{"formula": "BaS2", "sg": "I4/mcm", "xc": "r2SCAN+rVV10 shifted to the HSE06 gap", "refractive index perpendicular to the c axis at 589 nm": 2.40, "n (E ∥ c, λ = 589 nm)": 2.20}
{"formula": "RbMnPuCl₆", "sg": "P3̄1c", "xc": "r2SCAN+U+rVV10 shifted to the HSE06 gap", "refractive index perpendicular to the c axis at 589 nm": 1.65, "n (E ∥ c, λ = 589 nm)": 1.62}
{"formula": "C₁₈H₂₄N₆NiS₄", "sg": "C2", "xc": "r2SCAN+rVV10 shifted to the HSE06 gap", "RI at 589 nm (along b)": 1.81, "589 nm index of refraction with vibration direction approximately normal to (100)": 1.91, "n at 589 nm along the indicatrix axis 3° from the crystallographic c axis": 2.27}
{"formula": "Li₂PuPN", "sg": "I4/mcm", "xc": "r2SCAN shifted to the HSE06 gap", "refractive index perpendicular to the c axis at 589 nm": 3.12, "n (E ∥ c, λ = 589 nm)": 3.52}
{"formula": "LiBeAsO₄", "sg": "I4̄", "xc": "r2SCAN shifted to the HSE06 gap", "refractive index perpendicular to the c axis at 589 nm": 1.68, "n (E ∥ c, λ = 589 nm)": 1.67}
{"formula": "IrSF", "sg": "R3m", "xc": "r2SCAN shifted to the HSE06 gap+SOC", "refractive index perpendicular to the c axis at 589 nm": 3.36, "n (E ∥ c, λ = 589 nm)": 2.35}
{"formula": "C14H10N2OS", "sg": "Pc", "xc": "r2SCAN+rVV10 shifted to the HSE06 gap", "refractive index at 589 nm in a direction 46° from the a axis": 2.06, "n at 589 nm along the indicatrix axis 22° from the crystallographic c axis": 2.08, "RI at 589 nm (along b)": 2.62}
{"formula": "K3EuSi2O7", "sg": "P63/mmc", "xc": "r2SCAN shifted to the HSE06 gap", "refractive index perpendicular to the c axis at 589 nm": 1.59, "n (E ∥ c, λ = 589 nm)": 1.60, "lab value": "K3EuSi2O7 (type A): refractive index = 1.713 (single crystal, in the basal plane), refractive index = 1.709 (single crystal, along c)"}
{"formula": "CsK2NpO4", "sg": "C2/m", "xc": "r2SCAN shifted to the HSE06 gap", "refractive index at 589 nm in a direction 26° from the a axis": 1.72, "n at 589 nm along the indicatrix axis 35° from the crystallographic c axis": 1.89, "RI at 589 nm (along b)": 1.97}
{"formula": "Rb₆Be₈O₁₁", "sg": "P1̄", "xc": "r2SCAN shifted to the HSE06 gap", "refractive index at 589 nm in a direction 45° from the a axis": 1.61, "589 nm refractive index along an indicatrix axis inclined at 37° to b": 1.61, "n at 589 nm along the indicatrix axis 46° from the crystallographic c axis": 1.63}
{"formula": "Cs₂Cr₂O₇", "sg": "C2/c", "xc": "r2SCAN shifted to the HSE06 gap", "refractive index at 589 nm in a direction 32° from the a axis": 1.87, "RI at 589 nm (along b)": 1.91, "n at 589 nm along the indicatrix axis 31° from the crystallographic c axis": 1.95, "lab value": "refractive index = 1.95 (at 589 nm, monoclinic crystal)"}
{"formula": "BaZrBr6", "sg": "C2/m", "xc": "r2SCAN+rVV10 shifted to the HSE06 gap", "RI at 589 nm (along b)": 2.04, "refractive index at 589 nm normal to the ab plane": 2.06, "a-axis refractive index at 589 nm": 2.09}
{"formula": "Bi₂MgO₅", "sg": "Pbca", "xc": "r2SCAN shifted to the HSE06 gap", "a-axis refractive index at 589 nm": 2.45, "RI at 589 nm (along b)": 2.55, "n (E ∥ c, λ = 589 nm)": 2.43}
{"formula": "La₂SF₄", "sg": "P4₂/mnm", "xc": "r2SCAN shifted to the HSE06 gap", "refractive index perpendicular to the c axis at 589 nm": 1.97, "n (E ∥ c, λ = 589 nm)": 1.95}
{"formula": "NaPTeO₅", "sg": "P1̄", "xc": "r2SCAN shifted to the HSE06 gap", "n at 589 nm along the indicatrix axis 28° from the crystallographic c axis": 1.75, "589 nm refractive index along an indicatrix axis inclined at 13° to b": 1.89, "refractive index at 589 nm in a direction 48° from the a axis": 1.92}
{"formula": "TlCr₅Se₈", "sg": "C2/m", "xc": "r2SCAN shifted to the HSE06 gap", "n at 589 nm along the indicatrix axis 16° from the crystallographic c axis": 3.03, "RI at 589 nm (along b)": 3.54, "refractive index at 589 nm in a direction 31° from the a axis": 3.96}